| Compound | Space group | System | measured | Functional | Remark | Result |
|---|---|---|---|---|---|---|
| NiCo4Ru(010) | Amm2, No. 38 | 6.3 Å slab | - | HSE06 | doubtful: it includes the strain energy of another functional's geometry | surface energy 1.66 J/m² |
| PdBaSbO6 | P312, No. 149 | - | - | MACE-MPA-0 (machine-learned potential) | - | bulk modulus 81 GPa |
| La2Ir2Pt2P3 | I-4m2 | (100) surface, 4.1 Å film | - | HSE06 | - | calculated band gap 0.00 eV |
| ordered Mg0.25Cd0.5Zn0.25Te | Cm, No. 8 | - | - | HSE06 | doubtful: it includes the strain energy of another functional's geometry | energy of mixing from Cd3ZnTe4 and Mg3ZnTe4 in the Cm structure 0.061 meV/atom |
| ordered CdS0.6Se0.2Te0.2 | Imm2, No. 44 | - | - | MACE-MPA-0+D3(BJ) (machine-learned potential) | - | bulk modulus 50 GPa |
| Al5Sb3Te3 | Pm, No. 6 | phosphorus at the tellurium position (2-fold site), 1 out of 9 | - | r2SCAN+rVV10 | - | substitution energy 1.31 eV |
| BiSc5(010) | Cmmm, No. 65 | 13.9 Å slab | - | HSE06 | - | work function 3.61 eV |
| 1T-vanadium(IV) sulfide | - | - | - | PBEsol | - | density of states within about 0.4 eV of the Fermi level 0.613 states/eV per atom; spin polarisation near the Fermi level 12.02 %; largest spin moment on one atom 0.716 μB |
| SnAg5Pd6 | P2/m, No. 10 | neutral antisite palladium on the silver sublattice (next to 2 Ag, 8 Pd and 2 Sn), supercell of 24 atoms | - | PBEsol | - | density of states within about 0.4 eV of the Fermi level 0.439 states/eV per atom |
| trihydrogen hexacyanocobaltate | P-31m, No. 162 | neutral interstitial lithium, 32-atom supercell, elemental reference states | - | r2SCAN | - | defect formation energy -0.89 eV |
| Sr2PbSnO | P4/mmm | - | - | PBEsol | doubtful: the cell and its end members may not have kept one structure | energy of mixing from Sr3SnO and Pb3SnO in the Pm-3m structure -70.36 meV/atom |
| SnTi2 | P63/mmc, No. 194 | silicon at the titanium position (11-fold site), 1 out of 24 | - | r2SCAN+SOC | - | density of states within about 0.4 eV of the Fermi level 0.815 states/eV per atom |
| Au5Hf(010) | Cmmm, No. 65 | 6.0 Å slab | - | r2SCAN+SOC | - | density of states within about 0.2 eV of the Fermi level 0.736 states/eV per atom |
| wadsleyite (Mg2SiO4) | Imma | C substituting for Si, 1 in 8 | undoped Mg2SiO4 (forsterite, Pnma): band gap = 8.8 eV (298 K, approximate value) | HSE06 | - | calculated widest gap near the Fermi level 6.161 eV; calculated gap between filled and empty levels 6.161 eV |
| Zn2HgTe3(010) | Imm2, No. 44 | 13.2 Å slab | - | Stillinger-Weber (force field) | - | surface energy 0.69 J/m² |
| reidite (zirconium(IV) silicate) | I41/a, No. 88 | arsenic at the oxygen position, 1 out of 16 | - | WC | doubtful: it includes the strain energy of another functional's geometry | substitution energy 9.05 eV |